Simulation summary

## Al3Hf4 (P6/mmm)
r2SCAN+rVV10 results
density: 9.97 g/cm³
energy above competing phases: -46 meV/atom
cohesive energy: 5.87 eV/atom
states at Fermi level: 0.33 per eV per atom
experiment: density 9.844 g/cm³ (X-ray)